Computed values

Task: estimate the r2SCAN meta-GGA result for a Zn atom (bonded to 4 O; 3.67 Å from the defect) at interstitial H (charge -1; as H on metal; nearest metals Zn at 1.6 Å, In at 2.3 Å, In at 2.6 Å, Ga at 3.4 Å and In at 3.6 Å) in In-Ga-Zn oxide (amorphous, 2:2:1 metal atomic ratio) (remark: not checked against measurements; a learned potential made the glass; usually not the lowest form at this charge; without the cell's charged background, about 0.2 eV higher per unit of positive charge; with the core hole its sign may differ).
Answer: initial-state ΔBE(Zn 1s) vs. the Zn mean in the defect-free film 0.11 eV and defect-induced initial-state shift in the Zn 1s binding energy of the same atom 0.01 eV

Task: estimate the r2SCAN meta-GGA result for a Zn atom (bonded to 4 O; to 5 O without the defect; 3.29 Å from the defect) at interstitial H (charge -1; as H on metal; nearest metals Zn at 1.7 Å, In at 2.0 Å, Zn at 2.4 Å, Ga at 3.2 Å and In at 3.2 Å) in In-Ga-Zn oxide (amorphous, 4:2:3 metal atomic ratio) (remark: not checked against measurements; a learned potential made the glass; usually not the lowest form at this charge; without the cell's charged background, about 0.2 eV higher per unit of positive charge; with the core hole its sign may differ).
Answer: initial-state ΔBE(Zn 1s) vs. the Zn mean in the defect-free film -0.33 eV and defect-induced initial-state shift in the Zn 1s binding energy of the same atom -0.12 eV

Task: estimate the r2SCAN meta-GGA result for a Zn atom (neighbours O at 2.00, 2.12, 2.14 and 2.15 Å; H at 1.72 Å; nearest metal In at 3.07 Å; 1.72 Å from the defect) at an O vacancy holding two H (charge +2; as one H on metal and a hydroxyl; the missing O was bonded to 2 Ga and 1 Zn; nearest metals Ga at 2.0 Å, Zn at 2.1 Å, Ga at 2.5 Å, Ga at 3.1 Å and In at 3.4 Å) in amorphous InGaZnO4 (remark: not checked against measurements; a learned potential made the glass; without the cell's charged background, about 0.2 eV higher per unit of positive charge; with the core hole its sign may differ).
Answer: initial-state ΔBE(Zn 1s) vs. the Zn mean in the defect-free film 0.30 eV and defect-induced initial-state shift in the Zn 1s binding energy of the same atom 0.72 eV

Q: What does r2SCAN meta-GGA give for a Zn atom (bonded to 4 O; 2.46 Å from the defect) at interstitial H (charge -1; as a hydroxyl; nearest metals Zn at 2.5 Å, Ga at 2.9 Å, In at 2.9 Å, Ga at 2.9 Å and In at 3.0 Å) in In-Ga-Zn oxide (amorphous, 3:1:2 metal atomic ratio) (remark: not checked against measurements; a learned potential made the glass; it may ionize in a larger cell; metals trap two of the electrons, and in HSE06 such forms are almost never as stable as charge +1; without the cell's charged background, about 0.2 eV higher per unit of positive charge; with the core hole its sign may differ)?
A: The initial-state ΔBE(Zn 1s) vs. the Zn mean in the defect-free film is 0.62 eV and the defect-induced initial-state shift in the Zn 1s binding energy of the same atom is 0.51 eV.

Task: estimate the r2SCAN meta-GGA result for a Zn atom (bonded to 4 O; 3.81 Å from the defect) at an O vacancy holding one H (charge +1; as H on metal; the missing O was bonded to 2 In and 2 Zn; nearest metals Zn at 2.0 Å, In at 2.3 Å, Zn at 2.4 Å, In at 2.5 Å and Zn at 2.9 Å) in In-Ga-Zn oxide (amorphous, 5:1:6 metal atomic ratio) (remark: not checked against measurements; a learned potential made the glass; without the cell's charged background, about 0.2 eV higher per unit of positive charge; with the core hole its sign may differ).
Answer: initial-state ΔBE(Zn 1s) vs. the Zn mean in the defect-free film 0.12 eV and defect-induced initial-state shift in the Zn 1s binding energy of the same atom 0.07 eV

Task: estimate the r2SCAN meta-GGA result for a Zn atom (bonded to 5 O; 2.60 Å from the defect) at interstitial H (charge +1; as a hydroxyl; nearest metals Zn at 2.4 Å, Ga at 2.4 Å, Ga at 2.5 Å, Ga at 2.5 Å and Zn at 2.6 Å) in In-Ga-Zn oxide (amorphous, 1:3:6 metal atomic ratio) (remark: not checked against measurements; a learned potential made the glass; includes a lasting rearrangement of the glass; without the cell's charged background, about 0.2 eV higher per unit of positive charge; with the core hole its sign may differ).
Answer: initial-state ΔBE(Zn 1s) vs. the Zn mean in the defect-free film 0.31 eV and defect-induced initial-state shift in the Zn 1s binding energy of the same atom 0.02 eV

Q: What does r2SCAN meta-GGA give for a Zn atom (bonded to 4 O and 1 H; to 4 O without the defect; 2.17 Å from the defect) at interstitial H (charge -1; as H on metal; nearest metals Zn at 1.7 Å, Zn at 1.8 Å, Zn at 2.2 Å, Zn at 2.7 Å and Zn at 2.9 Å) in amorphous In-Ga-Zn oxide (In:Ga:Zn = 1:1:4) (remark: not checked against measurements; a learned potential made the glass; usually not the lowest form at this charge; without the cell's charged background, about 0.2 eV higher per unit of positive charge; with the core hole its sign may differ)?
A: The initial-state ΔBE(Zn 1s) vs. the Zn mean in the defect-free film is 0.23 eV and the defect-induced initial-state shift in the Zn 1s binding energy of the same atom is -0.07 eV.

Task: estimate the r2SCAN meta-GGA result for a Zn atom (bonded to 4 O; 3.48 Å from the defect) at interstitial H (charge -1; as H on metal; nearest metals Zn at 1.7 Å, Zn at 1.7 Å, Zn at 2.6 Å, Zn at 2.6 Å and Zn at 2.7 Å) in non-crystalline In-Zn oxide of metal composition In:Zn = 1:3 (remark: not checked against measurements; a learned potential made the glass; usually not the lowest form at this charge; without the cell's charged background, about 0.2 eV higher per unit of positive charge; with the core hole its sign may differ).
Answer: initial-state ΔBE(Zn 1s) vs. the Zn mean in the defect-free film -0.18 eV and defect-induced initial-state shift in the Zn 1s binding energy of the same atom 0.00 eV